Crystal & System & Functional & Remark & Result \\
\hline
Si(001)-(2×1):H surface, apart from the reacting sites & reaction SiH3Cl(g) → SiH3* + Cl* (dissociative adsorption) at neighbouring atoms of two dimers in one row (bare Si and bare Si), lateral cell area of 2.36 nm² & HSE06-D3(BJ)//r2SCAN+rVV10 & not checked against measurements & adsorption energy before reaction (negative if bound) -0.46 eV; reaction energy (from the separated reactants to the product) -2.72 eV \\
Si(001)-(2×1):H surface, apart from the reacting sites & reaction Ge2H6(g) → GeH3* + GeH3* (dissociative adsorption; GeH3 goes to the Si atom and GeH3 to the C atom) at the two atoms of one dimer (bare Si and bare C), lateral cell area of 2.36 nm² & RPBE//r2SCAN+rVV10 & not checked against measurements & adsorption energy before reaction (negative if bound) 0.21 eV; reaction energy (from the separated reactants to the product, at the best site found) -1.29 eV \\
α-cristobalite SiO₂(101) with 4.9 Q3 silanols per nm² & etch step (*NH)2(*O)SiF + H(g) → (*NH)(*O)SiHF + *NH• (H• breaking the Si-N back bond, from the Si side; NH in place of two of the site's O neighbours), A = 1.63 nm² per surface cell & HSE06-D3(BJ)//r2SCAN+rVV10 & not checked against measurements & adsorption energy before reaction (negative if bound) -0.04 eV \\
Cl/Si₀.₅Ge₀.₅(100)-(2×1) at a coverage of one Cl on each dimer atom & etch step (*Ge)2(*SiCl)GeCl + Cl2(g) → (*Ge)2GeCl2 + *SiCl2 (Cl2 breaking the Ge-Si dimer bond), central Ge, starting bonds to Cl/Ge/Ge/Si = 2.16/2.44/2.45/2.47 Å, dissociation of the 2.47 Å bond, 1.22 nm² per cell & HSE06-D3(BJ)//r2SCAN+rVV10 with a ωB97M-V cluster correction & not checked against measurements; one random arrangement of the alloy & adsorption energy before reaction (negative if bound) -0.19 eV; reaction energy (from the separated reactants to the product) -1.76 eV \\
Ge(100)-(2×1):Br with one Br per dimer atom & etch step (*Ge)2GeBr2 + HF(g) → (*Ge)GeBr2F + *GeH (HF breaking the Ge-Ge back bond; once the site has reacted with 1 Br2), 1.28 nm² slab model & HSE06-D3(BJ)//r2SCAN+rVV10 & not checked against measurements; includes the strain of a crowded layer & adsorption energy before reaction (negative if bound) -0.13 eV; reaction energy (from the separated reactants to the product, at the best site found) 0.68 eV \\
hydroxylated α-Al₂O₃ substrate, (0001) face, bridging OH site density 15.3 nm⁻² & reaction O-AlEt2* + H2O → O-AlEt(OH)* + C2H6 (co-reactant's ligand exchange; following O-H* + AlEt3 → O-AlEt2* + C2H6; the grafted Al is bonded to one O and one OH of the surface), lateral cell area of 1.37 nm² & ωB97M-V//r2SCAN+rVV10 & not checked against measurements & adsorption energy before reaction (negative if bound) -0.65 eV; reaction energy (from the separated reactants to the separated products) -1.74 eV; reaction energy (from the separated reactants to the adsorbed products, before desorption) -2.05 eV; desorption energy of the gaseous product 0.31 eV \\
bare WC(0001), ending in W & etch step CCl4(g) → CCl3 (on 3 W) + Cl (on 3 W) (CCl4 breaking its C-Cl bond), A = 0.88 nm² per surface cell & r2SCAN+rVV10 & not checked against measurements & adsorption energy before reaction (negative if bound) -1.71 eV; reaction energy (from the separated reactants to the product) -3.89 eV \\
clean AlN(0001)-2×2 with Al adatoms & reaction GeH4(g) → GeH3* + H* (dissociative adsorption; GeH3 goes to the Al rest atom and H to the Al adatom) at an adatom and the nearest rest atom (bare Al and bare Al), 1.00 nm² cell & RPBE//r2SCAN+rVV10 & not checked against measurements & adsorption energy before reaction (negative if bound) 0.06 eV \\
β-Si3N4(10-10) with 4.5 NH2 and 4.5 NH per nm² & etch step (*N)3Si(NH2) + HF(g) → (*N)3SiF + NH3(g) (HF replacing NH2, with a neighbouring group of the surface as the proton's relay), 1.32 nm² cell & HSE06-D3(BJ)//r2SCAN+rVV10 with a ωB97M-V cluster correction & not checked against measurements & adsorption energy before reaction (negative if bound) -0.76 eV; reaction energy (from the separated reactants to the separated products) -1.07 eV; reaction energy (from the separated reactants to the adsorbed products, before desorption) -1.45 eV; desorption energy of the gaseous product 0.38 eV \\
bare tetragonal SrTiO3(001), TiO2-ended & etch step CF4(g) → CF2 (on 1 O) + 2 F (each on 1 Ti) (CF4 breaking its C-F bond), 1.21 nm² cell & ωB97M-V//r2SCAN+rVV10 & not checked against measurements & adsorption energy before reaction (negative if bound) -0.34 eV; reaction energy (from the separated reactants to the product) -2.19 eV \\